formula	case	method	atoms-in-molecules (AIM) charge on C in the ground state [e]	q$_{Bader}$(C) with the core hole (hole charge included) [e]	gain in QTAIM electron population of the adsorbate due to the core hole (exaggerates the charge transfer)	spread of the C 1s initial-state shifts across like atoms (highest minus lowest) [eV]
hydroxylated monoclinic ZrO2(-111), with 4.5 bridging OH per nm²	C atom (bonded to 3 H and N; one of 3 alike) of intact adsorbed NMe3, coverage 0.75 per nm²	r²SCAN on r²SCAN+rVV10 geometries	0.27	-0.79	0.11	0.30